DFT results

triclinic Ag₂Mg₁₃ (space group #2), Pb substitutional on Ag, 1 of 6 replaced; r2SCAN (remark: doubtful); N(E) within ~0.4 eV of E_F 0.329 states/eV per atom
A15 AuTi₃, Zr substitutional on Au, 25% Zr substitution; TASK; N(E) within ~0.4 eV of E_F 1.108 states/eV per atom